| crystal | space group | theory | logarithmic volume derivative of the magnetic moment | bulk modulus [GPa] |
|---|---|---|---|---|
| RhCo8 | I4/mmm | DFT (r2SCAN) | 0.48 | 205 |
| Ce2C2Cl | C2/c | DFT (r2SCAN) | 0.90 | 54.8 |
| Ga2ZnCo3 | P4/mmm | DFT (r2SCAN) | 3.82 | 152 |
| Sn4ZnV | P4/mcc | DFT (r2SCAN) | 3.43 | 60.8 |